First-principles data

crystal; symmetry; case; method; result
Ga₂N₅Sc₃; -; film with its surfaces parallel to the (001) planes, roughly 8 Å in thickness, a {110} face of the cubic parent, outermost nitrogen substituted with antimony; PBEsol; "mean NN distance 2.282 Å; thickness between the outermost atoms 9.614 Å; distance from a substituted site to the nearest host atom in the film 2.842 Å"
BrCl; Cmcm, no. 63; neutral missing Br atom, Br-rich case, periodic cell with 32 atoms; rev-vdW-DF2; formation energy 1.0 eV